PET-OMat-S (machine-learned potential) gives FeGaAl (space group I4mm) an atomic volume of 13.0 Å³/atom.

HSEsol predicts that NaAlSiO4 (space group I-4) (on the lattice of AgAlSiO4) has a calculated lowest direct band-gap energy E_dir of 6.668 eV.

r²SCAN predicts that NaCuC2 (space group P4/mmm) has a ΔHf of 0.22 eV per atom.

GW (G₀W₀@HSE06) predicts that Ca2MnBr6 (space group R-3) has a calculated band gap Eg of 6.24 eV.